First-principles data

crystal  symmetry  functional  computed bandgap [eV]
CsMgBi  P4/nmm  GW (G0W0@PBE)  1.00